Calculated properties

| Formula | Symmetry | System | Functional | Result |
|---|---|---|---|---|
| Si2Te | - | bismuth dopant on a tellurium site (BiTe) in a sheet, 1 out of 8 | r²SCAN | length of lattice vector a 3.851 Å; b-axis lattice constant 3.932 Å; thickness t measured between outermost atomic centres 7.533 Å; average distance from the dopant site to its 2 nearest neighbors 2.630 Å; relative variation of the area per atom -1.057 % |
| alpha-rhombohedral B | - | beryllium at a substitutional site (BeB) (6-fold site), doped with 2.08% beryllium | PBEsol | length of lattice vector a 4.868 Å; unit-cell edge length c 12.60 Å; average distance from the dopant site to its 6 nearest neighbors 1.844 Å; lattice volume change on a per-atom basis 0.807 % |
| beta-Cr2N (10-10) surface | P-31m, no. 162 | 8.2 Å slab | PBEsol | electronic density of states near the Fermi level (within about 0.2 eV) 0.864 states/eV per atom |
| LaHS2 (1 1 0) surface | P21/m, no. 11 | 10.1 Å slab | HSE06 | calculated bandgap 3.40 eV |
| TiNbCo5Al | P4/mmm, no. 123 | neutral vacancy on the titanium sublattice (VTi), 32-atom supercell, referenced to the pure elements | PET-OMat-S (machine-learned potential) | energy of formation 2.72 eV |
| CuPt-type PdAg | - | neutral vacancy on the palladium sublattice (VPd), supercell size: 32 atoms, chemical potential limit: Pd-rich | r²SCAN | energy of formation 1.43 eV |
| Sr2CuCrO3S (1 0 0) surface | P4/nmm, no. 129 | 3.9 Å slab | PET-OMat-S (machine-learned potential) | γ_surf 0.78 J m-2 |
| W2Rh3Zn (1 1 0) surface | P4/mmm, no. 123 | 3.9 Å slab | HSE06 | electron work function 4.63 eV |
| Ti2CoZn | P4/mmm, no. 123 | - | PET-OMat-S (machine-learned potential) | K0 134 GPa |
| Ba2Se3 (0 0 1) surface | P-1, no. 2 | 6.5 Å slab | GAM | electron affinity 2.29 eV |
| KScSe2 (11-20) surface | R3m, no. 160 | 9.8 Å slab | PET-MAD-S 1.6 (machine-learned potential) | γ_surf 0.57 J m-2 |
| L12 TiPt3 (3 1 1) surface | Pm-3m, no. 221 | 7.1 Å slab | PBEsol | electronic density of states near the Fermi level (within about 0.2 eV) 0.705 states/eV per atom |